Computed values

* Al2Cd5Te8(001) surface in I-4m2: r²SCAN+rVV10 surface formation energy 0.46 J/m²
* rhombohedral K2O3Sn2(10-17) surface: r²SCAN+rVV10 surface formation energy 0.55 J/m²
* cobalt triantimonide(100) surface in Im-3, nonmagnetic calculation: r²SCAN (remark: may be polar) surface formation energy 0.92 J/m²
* YAG (YAG), (110) slab: r²SCAN surface formation energy 2.31 J/m²
* Ir3Zn(011) surface in Imm2: r²SCAN surface formation energy 2.35 J/m²
* K2BaMg(PO4)2 in P-3m1, (01-11) surface: r²SCAN surface formation energy 0.67 J/m²
* Si3Yb5(112) surface in I4/mcm: r²SCAN surface formation energy 1.02 J/m²
* N2Ti3(10-14) surface in R-3c: GGA-PBEsol surface formation energy 2.63 J/m²
* Cu2HgSSiTe3(010) surface in Cm: r²SCAN+rVV10 surface formation energy 0.57 J/m²
* Pd6InBi in P4/mmm, (001) surface: r²SCAN surface formation energy 1.38 J/m²
* AgGaMgTe3(101) surface in Cc: r²SCAN+rVV10 surface formation energy 0.44 J/m²
* ReSiTa(110) surface in Ima2: r²SCAN surface formation energy 2.60 J/m²
* AlCuEr2(331) surface in Fm-3m: r²SCAN+rVV10 surface formation energy 1.43 J/m²
* S6Sb3Te(010) surface in P2_1/m: r²SCAN+rVV10 (remark: perhaps lowered by a distortion) surface formation energy 0.25 J/m²
* barium bismuth niobate(111) surface in Cmc2_1: r²SCAN surface formation energy 0.83 J/m²
* Ge15O48RuSn8(-111) surface in P1: r²SCAN surface formation energy 0.96 J/m²
* HK3S2(130) surface in P2_1/c: r²SCAN+rVV10 surface formation energy 0.30 J/m²
* BaCu2SnSe4 in Ama2, (031) surface: r²SCAN (remark: may be polar) surface formation energy 0.42 J/m²
* Hf5ZrC6 in C2/m, (131) surface: r²SCAN surface formation energy 1.84 J/m²
* As32Be8Cd7MgSi16(121) surface in I-4: r²SCAN (remark: may be polar) surface formation energy 0.78 J/m²
* Ca3MgTe4(01-15) surface in R-3m: r²SCAN surface formation energy 0.41 J/m²
* Na2SrMnV2O8 in P21/c, (010) surface: r²SCAN+U surface formation energy 0.73 J/m²
* Nb4AlC3 in P63/mmc, (10-12) surface: GGA-PBEsol surface formation energy 2.53 J/m²
* Co11Ge5Mn4(101) surface in I4/m: r²SCAN surface formation energy 2.20 J/m²